Simulation summary

When Ba2ZrTaS6 [P21/c] is calculated with r²SCAN, the states at the Fermi level per eV per atom of its element (Ba 5d) is 0.044, the states at the Fermi level per eV per atom of its element (Zr 4d) is 0.62, the states at the Fermi level per eV per atom of its element (Ta 5d) is 1.03 and the states at the Fermi level per eV per atom of its element (S 3p) is 0.059.
When Sr3IrZn3 [C2/m] is calculated with r²SCAN, the states at the Fermi level per eV per atom of its element (Sr 4d) is 0.65, the states at the Fermi level per eV per atom of its element (Ir 5d) is 0.44 and the states at the Fermi level per eV per atom of its element (Zn 3d) is 0.007.
When Fe3Zn10 [Fmm2] is calculated with r²SCAN, the states at the Fermi level per eV per atom of its element (Fe 3d) is 0.76 and the states at the Fermi level per eV per atom of its element (Zn 3d) is 0.008.
We ran r²SCAN on MnCo<sub>2</sub>Ru [P4/mmm] and found that its states at the Fermi level per eV per atom of its element (Mn 3d) is 0.18, its states at the Fermi level per eV per atom of its element (Co 3d) is 0.63 and its states at the Fermi level per eV per atom of its element (Ru 4d) is 0.85.
We ran r²SCAN on YMgRhIr [F-43m] and found that its states at the Fermi level per eV per atom of its element (Y 4d) is 0.35, its states at the Fermi level per eV per atom of its element (Rh 4d) is 0.49 and its states at the Fermi level per eV per atom of its element (Ir 5d) is 0.45.
We ran r2SCAN+rVV10 on Sc<sub>2</sub>PBr<sub>2</sub> [P-3m1] and found that its states at the Fermi level per eV per atom of its element (Sc 3d) is 0.62, its states at the Fermi level per eV per atom of its element (P 3p) is 0.042 and its states at the Fermi level per eV per atom of its element (Br 4p) is 0.041.
When Y2FeNiAl4 [Amm2] is calculated with r²SCAN, the states at the Fermi level per eV per atom of its element (Y 4d) is 0.72, the states at the Fermi level per eV per atom of its element (Fe 3d) is 0.91, the states at the Fermi level per eV per atom of its element (Ni 3d) is 0.39 and the states at the Fermi level per eV per atom of its element (Al 3p) is 0.33.
When CaRuIrC<sub>2</sub> [I-4m2] is calculated with r²SCAN, the states at the Fermi level per eV per atom of its element (Ca 3d) is 0.20, the states at the Fermi level per eV per atom of its element (Ru 4d) is 0.55, the states at the Fermi level per eV per atom of its element (Ir 5d) is 0.28 and the states at the Fermi level per eV per atom of its element (C 2p) is 0.30.
When Hf<sub>4</sub>CuAu [P4/mmm] is calculated with r²SCAN, the states at the Fermi level per eV per atom of its element (Hf 5d) is 0.40, the states at the Fermi level per eV per atom of its element (Cu 3d) is 0.058 and the states at the Fermi level per eV per atom of its element (Au 5d) is 0.051.
We ran r²SCAN on Ca<sub>2</sub>La<sub>3</sub>Mg<sub>3</sub> [Immm] and found that its states at the Fermi level per eV per atom of its element (Ca 3d) is 0.74, its states at the Fermi level per eV per atom of its element (La 5d) is 1.44 and its states at the Fermi level per eV per atom of its element (La 4f) is 0.12.
When LiPd<sub>7</sub> [Fm-3m] is calculated with r²SCAN, the states at the Fermi level per eV per atom of its element (Pd 4d) is 1.18.
When LaZrFe<sub>2</sub>Ge<sub>2</sub>C [Cm] is calculated with r²SCAN, the states at the Fermi level per eV per atom of its element (C 2p) is 0.12.
We ran r²SCAN on Y3Pd2Ga3Ge [P-62m] and found that its states at the Fermi level per eV per atom of its element (Y 4d) is 0.38, its states at the Fermi level per eV per atom of its element (Pd 4d) is 0.094, its states at the Fermi level per eV per atom of its element (Ga 4s) is 0.046, its states at the Fermi level per eV per atom of its element (Ga 4p) is 0.28, its states at the Fermi level per eV per atom of its element (Ge 4s) is 0.050 and its states at the Fermi level per eV per atom of its element (Ge 4p) is 0.053.
When MgZn<sub>2</sub>Cr<sub>3</sub>O<sub>8</sub> [R-3m] is calculated with r2SCAN+U, the states at the Fermi level per eV per atom of its element (Zn 3d) is 0.017, the states at the Fermi level per eV per atom of its element (Cr 3d) is 0.42 and the states at the Fermi level per eV per atom of its element (O 2p) is 0.085.
When CrPd4Ag [Pmmm] is calculated with r²SCAN, the states at the Fermi level per eV per atom of its element (Cr 3d) is 1.63, the states at the Fermi level per eV per atom of its element (Pd 4d) is 0.85 and the states at the Fermi level per eV per atom of its element (Ag 4d) is 0.11.
We ran r2SCAN+rVV10 on In<sub>2</sub>GaBi [P2<sub>1</sub>/m] and found that its states at the Fermi level per eV per atom of its element (In 5s) is 0.12, its states at the Fermi level per eV per atom of its element (In 5p) is 0.26, its states at the Fermi level per eV per atom of its element (Ga 4s) is 0.088, its states at the Fermi level per eV per atom of its element (Ga 4p) is 0.30, its states at the Fermi level per eV per atom of its element (Bi 6s) is 0.039 and its states at the Fermi level per eV per atom of its element (Bi 6p) is 0.48.
We ran r²SCAN on La<sub>8</sub>PdGe<sub>5</sub> [I-4] and found that its states at the Fermi level per eV per atom of its element (La 5d) is 0.45, its states at the Fermi level per eV per atom of its element (La 4f) is 0.033, its states at the Fermi level per eV per atom of its element (Pd 4d) is 0.038, its states at the Fermi level per eV per atom of its element (Ge 4s) is 0.006 and its states at the Fermi level per eV per atom of its element (Ge 4p) is 0.083.
When Pd<sub>6</sub>Au<sub>2</sub>Zn [C2/m] is calculated with r²SCAN, the states at the Fermi level per eV per atom of its element (Pd 4d) is 0.95, the states at the Fermi level per eV per atom of its element (Au 5d) is 0.17 and the states at the Fermi level per eV per atom of its element (Zn 3d) is 0.007.
We ran r²SCAN on Y<sub>8</sub>FeAg<sub>2</sub> [C2/m] and found that its states at the Fermi level per eV per atom of its element (Y 4d) is 0.71, its states at the Fermi level per eV per atom of its element (Fe 3d) is 0.35 and its states at the Fermi level per eV per atom of its element (Ag 4d) is 0.046.
When CaAc2Si2 [P4/mbm] is calculated with r²SCAN, the states at the Fermi level per eV per atom of its element (Ca 3d) is 0.14, the states at the Fermi level per eV per atom of its element (Ac 6d) is 0.41, the states at the Fermi level per eV per atom of its element (Ac 5f) is 0.038 and the states at the Fermi level per eV per atom of its element (Si 3p) is 0.068.
We ran r²SCAN on ScZrIn<sub>6</sub> [P4/mmm] and found that its states at the Fermi level per eV per atom of its element (Sc 3d) is 0.47, its states at the Fermi level per eV per atom of its element (Zr 4d) is 0.57, its states at the Fermi level per eV per atom of its element (In 5s) is 0.099 and its states at the Fermi level per eV per atom of its element (In 5p) is 0.17.
When PbTaS2 [P63/mmc] is calculated with r²SCAN, the states at the Fermi level per eV per atom of its element (Pb 6s) is 0.061, the states at the Fermi level per eV per atom of its element (Pb 6p) is 0.25, the states at the Fermi level per eV per atom of its element (Ta 5d) is 0.69 and the states at the Fermi level per eV per atom of its element (S 3p) is 0.082.
When Ba<sub>4</sub>Au<sub>2</sub>In [Cmmm] is calculated with r²SCAN, the states at the Fermi level per eV per atom of its element (Ba 5d) is 0.94, the states at the Fermi level per eV per atom of its element (Au 5d) is 0.050, the states at the Fermi level per eV per atom of its element (In 5s) is 0.031 and the states at the Fermi level per eV per atom of its element (In 5p) is 1.09.
We ran r²SCAN on MgPdP [P2<sub>1</sub>/m] and found that its states at the Fermi level per eV per atom of its element (Pd 4d) is 0.42 and its states at the Fermi level per eV per atom of its element (P 3p) is 0.65.
We ran r²SCAN on Mg<sub>8</sub>Ir<sub>2</sub>Ga [C2/m] and found that its states at the Fermi level per eV per atom of its element (Ir 5d) is 0.37, its states at the Fermi level per eV per atom of its element (Ga 4s) is 0.044 and its states at the Fermi level per eV per atom of its element (Ga 4p) is 0.49.
When Sc<sub>3</sub>AuGa<sub>2</sub> [P4/mmm] is calculated with r²SCAN, the states at the Fermi level per eV per atom of its element (Sc 3d) is 0.81, the states at the Fermi level per eV per atom of its element (Au 5d) is 0.14, the states at the Fermi level per eV per atom of its element (Ga 4s) is 0.033 and the states at the Fermi level per eV per atom of its element (Ga 4p) is 0.22.
When Mg<sub>2</sub>Co<sub>3</sub>Sn [R-3m] is calculated with r²SCAN, the states at the Fermi level per eV per atom of its element (Co 3d) is 0.36, the states at the Fermi level per eV per atom of its element (Sn 5s) is 0.033 and the states at the Fermi level per eV per atom of its element (Sn 5p) is 0.27.
When Ta6Mo5Sb [Immm] is calculated with r²SCAN, the states at the Fermi level per eV per atom of its element (Ta 5d) is 0.32, the states at the Fermi level per eV per atom of its element (Mo 4d) is 0.42, the states at the Fermi level per eV per atom of its element (Sb 5s) is 0.022 and the states at the Fermi level per eV per atom of its element (Sb 5p) is 0.24.
When Sc5ZnSn3 [P63/mcm] is calculated with r²SCAN, the states at the Fermi level per eV per atom of its element (Sc 3d) is 1.08, the states at the Fermi level per eV per atom of its element (Zn 3d) is 0.009, the states at the Fermi level per eV per atom of its element (Sn 5s) is 0.010 and the states at the Fermi level per eV per atom of its element (Sn 5p) is 0.098.
We ran r²SCAN on ScAuZn [P-62m] and found that its states at the Fermi level per eV per atom of its element (Sc 3d) is 1.35, its states at the Fermi level per eV per atom of its element (Au 5d) is 0.072 and its states at the Fermi level per eV per atom of its element (Zn 3d) is 0.009.
We ran r²SCAN on CaY2Al9 [R-3m] and found that its states at the Fermi level per eV per atom of its element (Ca 3d) is 0.25, its states at the Fermi level per eV per atom of its element (Y 4d) is 0.56 and its states at the Fermi level per eV per atom of its element (Al 3p) is 0.22.
When V<sub>4</sub>WPt<sub>5</sub> [P4/mmm] is calculated with r²SCAN, the states at the Fermi level per eV per atom of its element (V 3d) is 1.32, the states at the Fermi level per eV per atom of its element (W 5d) is 0.56 and the states at the Fermi level per eV per atom of its element (Pt 5d) is 0.23.